Simulation summary

monoclinic FeCo4Ni8(100) slab (C2/m, no. 12), d_slab = 11.6 Å
functional: HISS
theoretical band-gap energy: 0.00 eV

Sr6MgAg, thin (100)-oriented layer, ~9 Å thick ({110} of the parent tetragonal lattice)
functional: r²SCAN
theoretical band-gap energy: 0.00 eV

tetragonal Ti8In (I4/mmm, no. 139)
functional: vdW-DF-C09
theoretical band-gap energy: 0.00 eV

orthorhombic K3F2Br (Immm, no. 71)
functional: HSE
theoretical band-gap energy: 5.84 eV

orthorhombic Ni2GaGe2 (Pmmn, no. 59)
functional: r²SCAN+rVV10
theoretical band-gap energy: 0.00 eV

Ga2PAs (Pca21)
functional: PBEsol+SOC
remark: doubtful: the gap is so narrow that the bands may be crossed or inverted
theoretical band-gap energy: 0.05 eV
lab value: GaP0.5As0.5 (alloy, F-43m): band gap 2.05 eV

Ga4AlP3As2 (R3m)
functional: HSE
theoretical band-gap energy: 2.02 eV

tetragonal NbAu4Ag (P4/mmm, no. 123)
functional: MS-PBEl
theoretical band-gap energy: 0.00 eV

orthorhombic Li2ZnGeO4(110) slab (Pmn21, no. 31), d_slab = 8.2 Å
functional: HISS
theoretical band-gap energy: 5.75 eV

MgLaY (I4mm), (100) surface, 5.6 Å film
functional: r²SCAN
theoretical band-gap energy: 0.00 eV

tetragonal BeNaAgSnSe4 (I-4, no. 82)
functional: N12-SX
theoretical band-gap energy: 1.12 eV

monoclinic HfZr4BN4 (Cm, no. 8)
functional: AM05
theoretical band-gap energy: 0.00 eV

rhombohedral In4GaAs3Sb2(11-20) slab (R3m, no. 160), d_slab = 4.4 Å
functional: HSE12+SOC
theoretical band-gap energy: 2.14 eV

Mg5Bi, thin (10-10)-oriented layer, t_film ≈ 8 Å, surface ∥ parent {11-20}_hex, Cd replacing the outermost Mg
functional: HSEsol
theoretical band-gap energy: 0.00 eV

rhombohedral InAlTe3 (R3m, no. 160)
functional: optB88-vdW
theoretical band-gap energy: 0.00 eV

orthorhombic TiIr2(100) slab (Cmmm, no. 65), d_slab = 5.8 Å
functional: r²SCAN
theoretical band-gap energy: 0.00 eV